| formula | space group | experiment | theory | result |
|---|---|---|---|---|
| AgIn₆Bi₂ | #14 | - | r2SCAN+rVV10 | Drude plasma frequency 4.91 eV; Fermi velocity v_F (rms) 7.44 ×10⁵ m/s; figure of merit ρ_0λ 16.2 ×10⁻¹⁶ Ω m²; minimum unscreened plasma frequency 4.41 eV; Drude plasma energy (maximum over directions) 5.17 eV; resistivity–mean free path product along the best axis 15.1 ×10⁻¹⁶ Ω m² |
| Lu₂Si₂O₇ | #14 | - | r2SCAN | C44 70.2 GPa; C55 104 GPa; C66 94.1 GPa; C15 -5.3 GPa; C25 -16.1 GPa; C35 35.8 GPa |
| Ca₂Pd | #189 | - | r2SCAN | minimum Ca–Pd interatomic distance 3.00 Å |
| C₂₉H₃₃BNO₂P | #1 | - | r2SCAN+rVV10 shifted to the HSE06 gap | RI (long-wavelength limit) 1.74; ion-clamped dielectric constant 3.04; real part of the complex refractive index at 589 nm 1.78; optical anisotropy Δn in the long-wavelength limit 0.124; birefringence at 589 nm 0.138; reciprocal dispersive power 25 |
| Sr₂Pt₄SnSb₃ | #115 | - | r2SCAN | unscreened Drude plasma frequency ħω_p 4.51 eV; smallest principal Drude plasma energy ħω_p 3.25 eV; lowest plasmon energy ħω_pl 13.33 eV; −Re(ε)/Im(ε) at a wavelength of 633 nm 0.29; opaque-surface solar absorptance α_sol 42 %; visible light transmittance of a 10 nm film 37 % |
| Th₂SbN₂ | #139 | - | r2SCAN | average Th Bader charge 2.32 e; average Sb Bader charge -1.19 e; average N Bader charge -1.72 e |
| PtAl₂Br₈ | #12 | - | r2SCAN + SOC | r2SCAN-calculated gap including spin-orbit effects 1.98 eV |
| Y₂MgNi₂ | #71 | - | r2SCAN | worst-axis ρ_0λ 20.2 ×10⁻¹⁶ Ω m² |
| Cs2LiCu2Br6 | C2/m | - | r2SCAN+rVV10 | minimum Cu–Br interatomic distance 2.32 Å; minimum Li–Br interatomic distance 2.69 Å; minimum Cs–Br interatomic distance 3.69 Å |
| C₁₇H₁₆O₄S | #9 | - | r2SCAN+rVV10 | average C Bader charge 0.17 e; average H Bader charge 0.10 e; average O Bader charge -1.18 e; average S Bader charge 0.10 e |
| Pd8SnAs2 | C2/m | - | r2SCAN | ΔH_f -0.40 eV per atom |
| LiMgCl₃ | #12 | - | HSE06 | calculated E_g (direct) 7.03 eV; calculated E_gap with SO coupling 7.00 eV |
| YNi₂GeP | #107 | - | r2SCAN | average Bader volume per Y atom 14.5 Å^3; average Bader volume per Ni atom 12.6 Å^3; average Bader volume per Ge atom 17.2 Å^3; average Bader volume per P atom 17.4 Å^3 |
| CsBiHgTe₃ | #63 | - | HSE06 | calculated energy gap 1.07 eV |
| Sr₂Zn₂Ge | #12 | - | r2SCAN | absorption cross section per particle volume (C_abs/V) for a small sphere immersed in water, 400 to 700 nm 22 μm²/μm³; absorption cross section per particle volume (C_abs/V) for a small sphere immersed in water, 700 to 1350 nm 6.4 μm²/μm³ |
| GeSi₂As₃ | #12 | - | r2SCAN | r²SCAN energy gap without spin-orbit interaction 0.93 eV |
| (ClO2)RhF5 | P21/c | - | r2SCAN+rVV10 | rhodium 4d occupation number per atom 6.6; occupied Rh 4d band center relative to the valence band maximum -3.44 eV; chlorine 3p occupation number per atom 2.4; occupied Cl 3p band center relative to the valence band maximum -8.33 eV; oxygen 2p occupation number per atom 4.3; occupied O 2p band center relative to the valence band maximum -4.79 eV |
| Ag₃NpI₂Br₆ | #12 | - | r2SCAN+rVV10 | calculated energy gap 0.00 eV |
| K₂NaH₂IO₆·4H₂O | #2 | - | r2SCAN+rVV10 | size of the I NMR quadrupolar coupling C_Q 138 MHz; highest-frequency I NQR line 36.9 MHz |
| MgPtZn₃ | #11 | - | r2SCAN | ΔH_f -0.39 eV per atom |
| smithsonite (ZnCO₃) | - | refractive index 1.7, size of the birefringence 0.228 (smithsonite, at 589 nm) | r2SCAN shifted to the HSE06 gap | RI (long-wavelength limit) 1.76; ion-clamped dielectric constant 3.10; real part of the complex refractive index at 589 nm 1.78; optical anisotropy Δn in the long-wavelength limit 0.206; birefringence at 589 nm 0.216; reciprocal dispersive power 61 |
| YSc₂RhAl₃Si₂ | #38 | - | r2SCAN | aluminum 3p occupation number per atom 2.2; centre of gravity of the occupied Al 3p states with respect to the Fermi energy -3.74 eV; silicon 3p occupation number per atom 3.1; centre of gravity of the occupied Si 3p states with respect to the Fermi energy -3.25 eV |
| KMnFe₂Br₈ | #1 | - | HSE06 | highest Mn on-site moment magnitude within atom-centered spheres 4.47 Bohr magnetons; highest Fe on-site moment magnitude within atom-centered spheres 3.90 Bohr magnetons; highest Br on-site moment magnitude within atom-centered spheres 0.16 Bohr magnetons |
| Ba₃PbSn₂O₉ | #164 | - | r2SCAN | calculated E_g (direct) 0.65 eV; calculated E_gap with SO coupling 0.43 eV |